Computed values

| crystal | symmetry | system | theory | remark | defect formation energy [eV] |
|---|---|---|---|---|---|
| Sn5GeSi4 | Cm | neutral Ge interstitial, 30-atom cell, from the pure elements | GGA-PBEsol | - | 1.3 |
| cristobalite-type boron arsenate | - | neutral B-on-As antisite defect (B(As)), 30-atom cell, μ_i = μ_i(pure element) | PBE+D3(BJ) | doubtful: it includes the strain energy of another functional's geometry | 0.6 |
| SnGe₃SSe₃ | R3m | neutral Sn vacancy (V(Sn)), 32-atom cell, μ_i = μ_i(pure element) | GGA-PBEsol | doubtful: it includes the strain energy of another functional's geometry | 1.2 |
| Nb₃CN₂ | P6̄m2 | neutral Nb vacancy (V(Nb)) (next to 6 N), 24-atom cell, μ_i = μ_i(pure element) | rev-vdW-DF2 | doubtful: it includes the strain energy of another functional's geometry | 4.3 |
| GeSiO₄ | P4̄2₁m | neutral native O interstitial (Oᵢ), 24-atom cell, μ_i = μ_i(pure element) | r²SCAN | doubtful: it includes the strain energy of another functional's geometry | 4.3 |
| B1 silver chloride | - | neutral native Ag interstitial (Agᵢ), supercell of 32 atoms, under silver-rich conditions | MACE-MPA-0+D3(BJ) (machine-learned potential) | - | 1.2 |
| Cd₃SSeTe | Imm2 | neutral S-on-Se antisite defect (S(Se)), 30-atom cell, μ_i = μ_i(pure element) | GGA-PBE | - | 0.0 |
| normal spinel Mg2TiO4 | Fd-3m | neutral Ti vacancy, 28-atom cell, from the pure elements | LDA | doubtful: it includes the strain energy of another functional's geometry | 16.7 |
| Sb₄S₃SeTe₂ | - | neutral Te-on-Sb antisite defect (Te(Sb)) (site 1 of 4) in a sheet, 20-atom cell, μ_i = μ_i(pure element) | r2SCAN+D3(BJ) | doubtful: it includes the strain energy of another functional's geometry | 1.4 |
| TiSe | P63/mmc | neutral B interstitial, 36-atom cell, Ti-rich | PET-MAD-S 1.6 (machine-learned potential) | - | 2.4 |
| zinc sulfide | Imm2 | neutral interstitial H (Hᵢ), (110) biaxial strain ε = +0.75%, 32-atom cell, Zn-rich limit | MACE-MPA-0 (machine-learned potential) | - | 1.2 |
| Si₄GeC₃ | Cm | neutral C vacancy (V(C)) (site 3 of 3), 32-atom cell, μ_i = μ_i(pure element) | PET-OMAD-S (machine-learned potential) | - | 1.5 |